DFT results

Task: estimate the DD-PBE0 on HSE06 geometries result for F on C's site next to vanadium (V, which isn't a vacancy) on Si's site in 4H-SiC [P63mc] (4H polytype, charge -1, spin 3/2, on the hexagonal site of Si and the quasi-cubic site of C, about Cs symmetry, nucleus: C with 4 Si at 1.88 to 1.93 Å, 3.45 Å from the atom with the most spin, mean of 2 alike).
Answer: A<sub>iso</sub>(¹³C) 11.6 MHz, ¹³C anisotropic hyperfine parameter b (A∥ = a + 2b) 1.45 MHz and ∫(ρ↑ − ρ↓) dV over the atom's Voronoi cell 0.045 electrons

Task: estimate the HSE06 hybrid DFT result for a substitutional zinc dopant in C [Fd-3m, #227] (charge 0, spin 1, about C2v symmetry, nucleus: C with 4 C at 1.54 to 1.55 Å, 2.53 Å from the atom with the most spin, mean of 2 alike).
Answer: A<sub>iso</sub>(¹³C) 3.31 MHz, ¹³C anisotropic hyperfine parameter b (A∥ = a + 2b) -0.54 MHz, ∫(ρ↑ − ρ↓) dV over the atom's Voronoi cell 0.011 electrons, PAW-sphere s spin population of the atom 0.001 electrons and p-orbital spin population in the atom's PAW sphere 0.008 electrons